First-principles data

We ran DFT (r2SCAN) on 2H-NbLiSe2 (P63/mmc) and found that its formation energy is -1.24 eV atom⁻¹.
When Nb4SiC2As (P-6m2) is calculated with DFT (r2SCAN), the unscreened Drude plasma frequency ħω_p is 4.09 eV, the lowest principal unscreened plasma frequency is 3.90 eV, the lowest volume plasmon energy E_p is 20.62 eV, the plasmonic FOM (−Re ε/Im ε) at 633 nm is 0.08, the solar energy absorption of an opaque layer is 43 % and the daylight transmittance of a 10 nm film is 24 %.
When PdNiBaGe2 (I-4m2) is calculated with DFT (r2SCAN), the occupation n_5p per Ba atom is 6.0, the barium 5p band centre (filled states only, Fermi level at zero) is -13.70 eV, the occupation n_3d per Ni atom is 8.9, the nickel 3d band centre (filled states only, Fermi level at zero) is -1.87 eV, the occupation n_4d per Pd atom is 9.3 and the palladium 4d band centre (filled states only, Fermi level at zero) is -3.85 eV.
We ran r²SCAN+rVV10 shifted to the HSE06 gap on ScKCl4 (Pbcn) and found that its long-wavelength limit of the optical refractive index n_∞ is 1.67, its electronic part of the relative permittivity (ε_el) is 2.78, its optical constant n at 589 nm is 1.70, its birefringence Δn at long wavelengths is 0.019, its birefringence value (Δn) at λ = 589 nm is 0.022 and its Abbe number (ν_d) is 34.
When SnMn2CsCl8 (P-3) is calculated with hybrid DFT (HSE06), the calculated band gap is 0.93 eV.
When Hf4ZnN3 (P63/mmc) is calculated with DFT (r2SCAN), the real part of the relative permittivity at 633 nm is -5.6 and the Im(ε) at 633 nm is 18.
We ran DFT (r2SCAN) on Ga8PtLa2 (P4/mmm) and found that its mean Bader effective charge Q_B of La is 1.26 e, its mean Bader effective charge Q_B of Pt is -1.40 e and its mean Bader effective charge Q_B of Ga is -0.14 e.
When CrGaZnO4 (Imma) is calculated with hybrid DFT (HSE06), the size of the largest magnetic moment inside any chromium atomic sphere is 2.47 Bohr magnetons.